First-principles data

Formula & Symmetry & Case & Functional & Remark & Specific surface energy [J/m2] \\
\hline
MgIn & #123 & (110) surface, film 9.1 angstroms in thickness & LDA & doubtful: it includes the strain energy of another functional's geometry & 0.7 \\